Computed values

| crystal | space group | system | method | remark | result |
|---|---|---|---|---|---|
| Al2CuIS3 | Cm | - | PBEsol | - | calculated lowest direct bandgap 1.528 eV |
| S4Se2Sn2Zr | Cm | uniaxially strained by +2.4% along [010] | r2SCAN+D3(BJ) | - | volume 24.6 Å³/atom |
| Cd4PbSe2Te3 | I-4m2 | - | PBEsol | - | volume 33.8 Å³/atom |
| SSe7Sn3Ti | P3m1 | at a pressure of 2 GPa | LDA | - | volume 22.1 Å³/atom |
| AuHg2InS4 | Cm | - | PET-MAD-S 1.6 (machine-learned potential) | - | volume 25.1 Å³/atom |
| MnPd | P4/mmm | - | PBEsol+SOC | not the ground state; doubtful: the average over energy may be far from the value at the Fermi level itself, and can even change the other way | average DOS within approximately ±0.2 eV of the Fermi level 0.494 states/eV per atom |
| CHF3 | P63 | at 3 GPa | optPBE-vdW | - | calculated lowest direct bandgap 9.880 eV |
| K2SSe3Ta2 | P3m1 | - | HSE06 | - | volume 21.7 Å³/atom |